{"compound": "gas-phase reaction BCl2(NEtMe) → BHCl2 + MeN=CHMe", "method": "transition-state theory on ωB97M-V//PBE0-D3(BJ)", "remark": "not checked against measurements", "log10 of the high-pressure-limit rate constant in s⁻¹ at 200 °C": -14.0, "log10 of the high-pressure-limit rate constant in s⁻¹ at 300 °C": -9.2, "log10 of the high-pressure-limit rate constant in s⁻¹ at 400 °C": -5.8}
{"compound": "heavily gallium-doped 4H-SiC (P6_3mc) with 1.56% silicon-site substitution (7.6×10²⁰ cm⁻³)", "system": "periodically repeated neutral dopants, h site coordinated by 4 C, r2SCAN lattice constants of the pristine host, site symmetry 3m, no SOC", "method": "HSE06 on r2SCAN geometries", "remark": "this method missed its lab check; another form is close in energy, and other methods may prefer it", "free-hole optical mass m_opt [m_e]": 1.09, "unscreened plasma energy ħω_p [eV]": 0.976}
{"compound": "an O vacancy with added 2 H near the interface of amorphous Al2O3 on amorphous InGaZnO4", "system": "1.6 Å into the amorphous InGaZnO4 from interface 2", "method": "HISS", "remark": "one site in one model; one charge is only metastable; the glass itself may hold the carrier; the passivant doesn't stay bonded at the defect; the same calculation in HSE06 missed its lab check", "+2/0 trap level above the valence band edge of amorphous InGaZnO4 [eV]": 3.94}
{"compound": "reaction of adsorbed Mo(NH)Cl to form adsorbed Mo(HCl)N at the molybdenum/nitrogen-terminated (001) face of beta-phase Mo2N", "method": "RPBE//rev-vdW-DF2", "remark": "this method puts whole depositions too far uphill", "reaction energy at infinite separation of the adsorbed species [eV]": 2.29}
{"compound": "clean (10-10) surface of AlN", "system": "reaction Hf(NMe2)4 → Hf(NMe2)3* + NMe2* (dissociative adsorption), slab model with a 0.93 nm² lateral cell", "method": "transition-state theory on ωB97M-V//r2SCAN+rVV10", "remark": "r2SCAN+rVV10 missed its lab check on barriers; a barrierless path may exist; a higher saddle may lie on the way; a lower path may exist; crowded by its periodic images; the saddle covers only a later part of the step", "log10(k/s⁻¹) from the start of the reaction path at 100 °C": 8.8, "log10(k/s⁻¹) from the start of the reaction path at 200 °C": 9.7, "log10(k/s⁻¹) from the start of the reaction path at 300 °C": 10.3, "log10(k/s⁻¹) from the start of the reaction path at 400 °C": 10.7}
{"compound": "gas-phase dissociative electron attachment e⁻ + GeMe2I → GeMe2 + I⁻", "method": "r2SCAN-D4//ωB97X-D3(BJ)", "remark": "not checked against measurements; a structure keeps a stray imaginary mode", "thermodynamic threshold energy at 0 K [eV]": -0.86}
{"compound": "wurtzite ZnO", "space_group": "P63mc", "system": "As on Zn's site, charge +3, no free-carrier scattering, 1e20 defects/cm³", "method": "PBEsol (partly with r2SCAN force constants) + T-matrix and Boltzmann transport", "remark": "the same calculation in r2SCAN missed its lab check on dopants that give free carriers; the defect's scattering is probably a little low", "mean defect scattering rate of 1.5 THz phonons [ns⁻¹]": 4.8, "mean defect scattering rate of 2 THz phonons [ns⁻¹]": 31, "mean defect scattering rate of 3 THz phonons [ns⁻¹]": 120, "mean defect scattering rate of 4 THz phonons [ns⁻¹]": 94}
{"compound": "H2PO2(1−) (solvent: water)", "system": "singlet; ligand, in any protonation state: hypophosphite", "method": "ωB97M-V/SMD//B3LYP-D4 with no outer waters", "IAO charge on the most negative donor atom [e]": -1.17}